Calculated properties

| Formula | Case | Functional | Order of the additional hydrogen-aluminum bond between the two reacting species from Mayer analysis | Hirshfeld group charge Q of the atoms originating from the first reactant [e] |
|---|---|---|---|---|
| the reactant complex of the gas-phase ligand exchange HfH3F + AlH3 → HfH4 + AlH2F | singlet | ωB97X-D3(BJ) | 0.62 | -0.10 |